Simulation summary

compound & case & theory & remark & result \\
\hline
a Si dangling bond (backed by two Si and one O) near the interface of SiO2 on Si0.75Ge0.25(001) strained to Si & 0.7 Å into the Si0.75Ge0.25 from interface 2, total charge 0, reaction: Si• + H2O → Si-OH + H & HSE & one path at one site in one model; the released atom ends up bonded, not free; an end point may not be fully relaxed; more than one step, with one saddle converged; the path dips below its start; not checked against measurements & E$_{TS}$ − E$_{IS}$ 0.04 eV \\
near-interface Si dangling bond with three Si back-bonds at HfO$_{2}$/Si(001) & 0.6 Å into the Si from interface 1, the upper (001) face of Si against HfO2, total charge 0, reaction: among the atoms of Si• + HF, a step that breaks Si-Si, Hf-F and O-H and forms Si-F, Si-H and O-Hf & RPBE & one path at one site in one model; a more direct path may be much lower; an end point may not be fully relaxed; more than one step, with one saddle converged; not checked against measurements & E$_{TS}$ − E$_{IS}$ 1.35 eV \\
regular Hf-O bond near the a-HfO$_{2}$/a-SiO$_{2}$ interface & 2.1 Å into the amorphous HfO2 from interface 1, total charge 0, reaction: among the atoms of Hf-O + H2O, a step that breaks Hf-O, Hf-O, Hf-O and O-H and forms Hf-O, Hf-O, Hf-O, Hf-O, Hf-O and O-H & HISS & one path at one site in one model; a more direct path may be much lower; not checked against measurements & E$_{TS}$ − E$_{IS}$ 2.56 eV; E$_{TS}$ − E$_{FS}$ 1.02 eV \\
Si2N• center near the Si$_{2}$N$_{2}$O/Si(001) interface & 0.9 Å into the amorphous Si2N2O from interface 1, total charge 0, reaction: N-H → bare N + H in a nearby bond & r²SCAN & one path at one site in one model; the bonds that change differ from those named; not checked against measurements & E$_{TS}$ − E$_{IS}$ 2.44 eV; E$_{TS}$ − E$_{FS}$ 1.90 eV; ΔE$_{rxn}$ 0.55 eV \\
O₂Si-back-bonded Si dangling bond near the SiO$_{2}$/Si(110) interface & 1.4 Å into the amorphous SiO2 from interface 1, total charge 0, reaction: Si-H + H2O → Si-OH + H2 & HSE & one path at one site in one model; not checked against measurements & E$_{TS}$ − E$_{IS}$ 1.74 eV \\
oxygen vacancy (V_O) close to the interface between amorphous SiO$_{2}$ and amorphous InGaZnO$_{4}$ (model 2) & 1.8 Å into the amorphous SiO2 from interface 2, total charge 0, reaction: the O vacancy + H2 → 2 H on its cations & HSE & one path at one site in one model; may include a change elsewhere in the stack; not checked against measurements & E$_{TS}$ − E$_{IS}$ 1.81 eV; E$_{TS}$ − E$_{FS}$ 2.01 eV; ΔE$_{rxn}$ -0.20 eV \\
oxygen atom at a regular site near the amorphous HfO$_{2}$/amorphous In$_{2}$O$_{3}$ interface & 0.3 Å into the amorphous In2O3 from interface 2, total charge +1, reaction: O-H → H on another O, sought towards the channel's middle & r²SCAN & one path at one site in one model; not checked against measurements & E$_{TS}$ − E$_{IS}$ 0.36 eV; E$_{TS}$ − E$_{FS}$ 0.60 eV; ΔE$_{rxn}$ -0.23 eV \\
an O vacancy near the interface of amorphous HfO2 on amorphous InGaZnO4 & 0.8 Å into the amorphous InGaZnO4 from interface 1, total charge +1, reaction: H in the O vacancy → the vacancy + H on a nearby anion & HSE & one path at one site in one model; may include a change elsewhere in the stack; not checked against measurements & E$_{TS}$ − E$_{IS}$ 0.89 eV; E$_{TS}$ − E$_{FS}$ 1.09 eV; ΔE$_{rxn}$ -0.20 eV \\
unsaturated bond on a Ge atom bonded to three O atoms, close to the interface of GeO$_{2}$ on Ge(001) & 3.7 Å into the amorphous GeO2 from interface 2, total charge 0, reaction: Ge-H + HF → Ge-F + H2 & r²SCAN & one path at one site in one model; not checked against measurements & E$_{TS}$ − E$_{IS}$ 1.82 eV; E$_{TS}$ − E$_{FS}$ 1.73 eV; ΔE$_{rxn}$ 0.09 eV \\
V_O defect in the interface region of a-Al$_{2}$O$_{3}$ on a-InGa$_{3}$Zn$_{2}$O$_{8}$ & 4.9 Å into the amorphous InGa3Zn2O8 from interface 1, total charge +2, reaction: H in the O vacancy + H on a nearby anion → the vacancy + H2 & HSE & one path at one site in one model; not checked against measurements & E$_{TS}$ − E$_{IS}$ 1.07 eV; E$_{TS}$ − E$_{FS}$ 0.08 eV; ΔE$_{rxn}$ 0.99 eV \\
a regular Zn-O bond near the interface of amorphous HfO2 on amorphous InGaZn4O7 & 0.2 Å into the amorphous HfO2 from interface 1, total charge 0, reaction: among the atoms of Zn-O + HF, a step that breaks Zn-O, Zn-O, Hf-O, Hf-F, Hf-O, Hf-O, Hf-F, Hf-O and O-H and forms Ga-O, Hf-O, Hf-O, Hf-O, Hf-F, Hf-F and O-H & RPBE & one path at one site in one model; a more direct path may be much lower; not checked against measurements & E$_{TS}$ − E$_{IS}$ 1.77 eV; E$_{TS}$ − E$_{FS}$ 1.00 eV \\
threefold-coordinated Si atom bonded to two Si and one O, close to the HfSiO$_{4}$/Si(001) interface & 0.6 Å into the Si from interface 2, the lower (001) face of Si against HfSiO4, total charge +1, reaction: Si-H + H on an anion → bare Si + H2 & HISS & one path at one site in one model; the reactants have a lower arrangement; the same calculation in HSE06 missed its lab check & E$_{TS}$ − E$_{IS}$ 0.85 eV; ΔE$_{rxn}$ 0.75 eV \\
a regular O atom near the interface of amorphous Al2O3 on ZnO(11-20) & 5.3 Å into the amorphous Al2O3 from interface 1, total charge +1, reaction: O-H → H on another O, sought towards the channel's middle & HSE & one path at one site in one model; not checked against measurements & E$_{TS}$ − E$_{IS}$ 1.14 eV; E$_{TS}$ − E$_{FS}$ 1.04 eV; ΔE$_{rxn}$ 0.09 eV \\
an As dangling bond (backed by one Al, one Ga and one In) near the interface of Al2O3 on As-terminated In0.5Ga0.5As(001) & 1.0 Å into the In0.5Ga0.5As from interface 2, the lower As-terminated (001) face of In0.5Ga0.5As against Al2O3, total charge 0, reaction: As-H + H2O → As-OH + H2 & RPBE & one path at one site in one model; an end point may not be fully relaxed; more than one step, with one saddle converged; the path dips below its start; not checked against measurements & E$_{TS}$ − E$_{IS}$ 0.84 eV \\
V_O defect in the interface region of a-HfO$_{2}$ on a-In$_{3}$GaZn$_{2}$O$_{8}$ & 2.8 Å into the amorphous In3GaZn2O8 from interface 2, total charge +1, reaction: H in the O vacancy → the vacancy + H on a nearby anion & HSE & one path at one site in one model; the reactants have a lower arrangement; not checked against measurements & E$_{TS}$ − E$_{IS}$ 1.15 eV \\
Si₃≡C• defect near the nitrided SiO$_{2}$/4H-SiC interface on the (0001) and (000-1) faces & 0.9 Å into the 4H-SiC from interface 2, the C face, (000-1), of 4H-SiC against nitrided SiO2, total charge 0, reaction: C• + H2 → C-H + H & HSE & one path at one site in one model; this method missed its lab check & E$_{TS}$ − E$_{IS}$ 0.13 eV; E$_{TS}$ − E$_{FS}$ 0.12 eV; ΔE$_{rxn}$ 0.00 eV \\